Crystal & Case & Theory & Remark & Bond distance R(C–H) [Å] & d(C–C) [Å] & Height relative to the topmost heavy atom of the surface before adsorption [Å] \\
\hline
F-terminated monoclinic HfO$_{2}$(001) (7.6 bridging F/nm²) & C atom (in C2H5O; bonded to 3 H and C) of reacted Si(OEt)4 (split into C6H15O3Si (on Hf and O) and C2H5O (on Hf)), coverage 0.95 per nm² & r2SCAN+rVV10 & one of several forms of this termination; the surface is metastable, as it has a lower form; other products may be lower & 1.09 & 1.52 & 2.8 \\